orthorhombic FeBON (space group No. 26) was studied in r²SCAN, where its absolute value of the nuclear quadrupole coupling constant of nitrogen equals 0.589 MHz and its highest ν_NQR(N) equals 0.467 MHz.
Within r²SCAN, tetragonal Rb2TlIrO4 (rubidium thallium iridium oxide) (space group No. 119) is found to have a V_zz at the Ir nucleus of 30.0 ×10²¹ V/m², a quadrupole asymmetry parameter for iridium of 0.00, an absolute value of the nuclear quadrupole coupling constant of iridium of 592 MHz and a highest ν_NQR(Ir) of 296 MHz.
orthorhombic CaAu2SnS4 (calcium gold tin sulfide) (space group No. 23) was studied in HSE06 with spin–orbit coupling, where its Seebeck coefficient S_b of the undoped material at 900 K equals -121 uV/K.
Within r²SCAN, the 197Au Mössbauer spectrum of hexagonal ordered Hf0.5Zr0.5AuGa (space group No. 187) is found to have an electric quadrupole splitting at the gold nucleus of 0.83 mm/s, a V_zz at the Au nucleus of 7.81 ×10²¹ V/m² and a quadrupole asymmetry parameter for gold of 0.00.